Calculated properties

Task: estimate the r²SCAN+rVV10 result for the cubic SrHg (110)/tetragonal Ir₃Si (110) interface.
Answer: interfacial work of separation 3.04 J m⁻², d_min (film–substrate) 2.74 Å and ΔΦ (SrHg relative to Ir₃Si) -2.39 eV

Task: estimate the r²SCAN+rVV10 result for the hexagonal Nb₂AlC (0001)/cubic TiN (100) interface.
Answer: interfacial work of separation 2.98 J m⁻², d_min (film–substrate) 2.21 Å and ΔΦ (Nb₂AlC relative to TiN) 2.09 eV